I4/mmm KrF2(101) on R-3c Al2O3(01-12) | r2SCAN+rVV10 | work of separation: 1.07 J/m² | shortest distance across: 1.69 Å | interface dipole: 1.12 eV
P63/mmc Re(0001) on P63/mmc Cr2AlC(0001) | r2SCAN+rVV10 | work of separation: 6.57 J/m² | shortest distance across: 2.67 Å | contact potential: 0.186 eV
In0.4375Ga0.5625As/In0.375Al0.625As on In0.5Al0.5As(001) | HSE06 + spin-orbit coupling | electron barrier from the first layer into the second: 0.668 eV | hole barrier from the first layer into the second: 0.316 eV | calculated first layer's gap: 0.645 eV | calculated second layer's gap: 1.63 eV
BAs(111)B with a Ca(111) overlayer | r2SCAN+rVV10 | shortest distance across: 2.99 Å
Mo(110)/CuAlS$_2$(101) | r2SCAN+rVV10 with HSE06 band edges (remark: this method failed a lab check: a barrier's change between two metals on one substrate) | electron barrier: 1.59 eV | hole barrier: 1.55 eV
F-43m ZnS(110) on P31c Si3N4(10-10) | r2SCAN+rVV10 with HSE06 band edges | valence offset (film less substrate): 0.572 eV | conduction offset (film less substrate): -2.17 eV
MgN$_3$Ta$_4$ (P6$_3$/mmc, No. 194) | DFT (r2SCAN) | shear modulus: 109 GPa | Young's modulus: 287 GPa
Ca$_2$NSn (Cmcm, No. 63) | DFT (r2SCAN) | bulk modulus: 55 GPa
RbF(100) deposited on AlInP$_2$(100) [zincblende (110)], lattice match 2 | r2SCAN+rVV10 with HSE06 band edges | valence offset (film less substrate): -4.21 eV | conduction offset (film less substrate): 1.35 eV
In$_x$Ga$_{1-x}$As (x = 0.9375)/AlAs$_{1-x}$Sb$_x$ (x = 0.5) heterojunction, coherently strained to (001)-oriented InAs | HSE06 + spin-orbit coupling | electron barrier from the first layer into the second: 1.08 eV | hole barrier from the first layer into the second: -0.000183 eV | calculated first layer's gap: 0.277 eV | calculated second layer's gap: 1.35 eV
F-43m ZnSe(110) on P42/mnm SnO2(100) | r2SCAN+rVV10 with HSE06 band edges | valence offset (film less substrate): 2.65 eV | conduction offset (film less substrate): 2.14 eV
NaYS$_2$(0001) deposited on RbLuS$_2$(0001) | r2SCAN+rVV10 with HSE06 band edges | valence offset (film less substrate): -0.107 eV | conduction offset (film less substrate): -0.158 eV
InS (Fm-3m), (211) surface | r2SCAN+rVV10 (remark: perhaps lowered by a distortion) | surface energy: 0.13 J/m2
tetragonal BaTiO$_3$(110) deposited on CuInSe$_2$(110) | r2SCAN+rVV10 with HSE06 band edges | valence offset (film less substrate): -2.55 eV | conduction offset (film less substrate): -0.00612 eV
Mg6CdZnO8 (P4/mmm), (201) surface | DFT (r2SCAN) | surface energy: 1.13 J/m2
Si(110) deposited on SrNb$_2$O$_6$(010) | r2SCAN+rVV10 with HSE06 band edges | valence offset (film less substrate): 3.69 eV | conduction offset (film less substrate): 0.296 eV